Crystal, Case, Method, Remark, Result
non-crystalline InGaZnO4, "O atom (bonded to 1 In, 2 Ga and 1 Zn; 3.14 Å from the defect) at an O vacancy with one H 2.3 Å away (charge +1; as H on metal; the missing O was bonded to 1 In, 1 Ga and 2 Zn; the metals nearest to the vacant site are Ga at 2.0 Å, Zn at 2.2 Å, Zn at 2.4 Å, In at 3.0 Å and Ga at 3.1 Å)", r2SCAN meta-GGA, "such values missed their lab check; a learned potential made the glass; the sign means little, as η is near 1", NQCC C_Q for ¹⁷O -2.00 MHz; quadrupolar asymmetry 0.97
amorphous In-Ga oxide (In:Ga = 1:2), "O atom (bonded to 1 In and 2 Ga at 1.89 to 2.11 Å) (the lower in coupling of 2 such), defect-free, quenched sample 5", r²SCAN with semicore states, such values missed their lab check; a learned potential made the glass, NQCC C_Q for ¹⁷O 3.58 MHz
non-crystalline Ga2O3, "O atom (bonded to 3 Ga; 2.75 Å from the defect) at an O vacancy (charge 0; the missing O was bonded to 3 Ga; nearest metals Ga at 1.4 Å, Ga at 1.7 Å, Ga at 2.5 Å, Ga at 3.3 Å and Ga at 3.4 Å)", LAK on r²SCAN geometries, such values missed their lab check; a learned potential made the glass, NQCC C_Q for ¹⁷O 4.97 MHz
amorphous In-Ga-Zn oxide (In:Ga:Zn = 1:3:2), "O atom (bonded to 1 In, 1 Ga and 1 Zn; 2.70 Å from the defect) at an O vacancy holding one H (charge +1; as H on metal; the missing O was bonded to 2 In, 1 Ga and 1 Zn; nearest metals In at 2.0 Å, Zn at 2.1 Å, In at 2.4 Å, Ga at 3.0 Å and Ga at 3.3 Å)", HSE06 on r²SCAN geometries, such values missed their lab check; a learned potential made the glass, NQCC C_Q for ¹⁷O 4.85 MHz
amorphous 4:1:1 indium-gallium-zinc oxide, "O atom (bonded to 4 In at 2.09 to 2.27 Å), defect-free, quenched sample 7", LAK on r²SCAN geometries, such values missed their lab check; a learned potential made the glass, NQCC C_Q for ¹⁷O -1.42 MHz
amorphous InZnO_x (In/Zn = 1/3), "O atom (bonded to 2 In and 1 Zn; 3.71 Å from the defect) at an O vacancy with one H 3.4 Å away (charge -1; as H on metal; the missing O was bonded to 4 Zn; the metals nearest to the vacant site are In at 1.8 Å, Zn at 1.9 Å, Zn at 1.9 Å, Zn at 2.7 Å and Zn at 3.1 Å)", r2SCAN meta-GGA, "such values missed their lab check; a learned potential made the glass; it may ionize in a larger cell; metals trap two of the electrons, and in HSE06 such forms are almost never as stable as charge +1; the sign means little, as η is near 1", NQCC C_Q for ¹⁷O -3.13 MHz; quadrupolar asymmetry 0.95
amorphous GaZnO_x (Ga/Zn = 5/1), "O atom (bonded to 3 Ga and 1 Zn; 2.63 Å from the defect) at interstitial H (charge +1; as a hydroxyl; nearest metals Ga at 2.3 Å, Zn at 2.3 Å, Ga at 2.6 Å, Ga at 2.7 Å and Ga at 2.8 Å)", r2SCAN meta-GGA, "such values missed their lab check; a learned potential made the glass; includes a lasting rearrangement of the glass; the sign means little, as η is near 1", NQCC C_Q for ¹⁷O -3.25 MHz; quadrupolar asymmetry 0.93
amorphous 2:1:1 indium-gallium-zinc oxide, "O atom (bonded to 4 In; 3.32 Å from the defect) at two interstitial H from a split H2 (charge 0; as one H on metal and a hydroxyl; the metals nearest to either H are In at 1.7 Å, Zn at 2.5 Å, Ga at 2.6 Å, In at 2.6 Å and Ga at 3.0 Å)", LAK on r²SCAN geometries, such values missed their lab check; a learned potential made the glass; the structure isn't a minimum in HSE06, NQCC C_Q for ¹⁷O 1.87 MHz